Calculated properties

- MgBeTe2 (space group I-42d): r2SCAN+rVV10 atomic volume 27.5 Å³/atom
- Hg2Mo2O7 (space group P-1): r2SCAN meta-GGA atomic volume 15.1 Å³/atom